Task: estimate the HSE06 result for V_O near the a-ZrO2/a-Al2O3 interface (2.0 Å into the amorphous ZrO2 from interface 1, at a site bonded to 3 Zr) (remark: one site in one model; this method missed its lab check).
Answer: Fermi contact coupling of 91Zr at the atom carrying the most spin, charge state -1 -173.2 MHz